Q: What does PBEsol+U give for Mg2CdZnTeSe3 in Pmm2?
A: The energy of mixing from Mg2CdZnTe4 and Mg2CdZnSe4 in the Pmm2 structure is 9.154 meV/atom.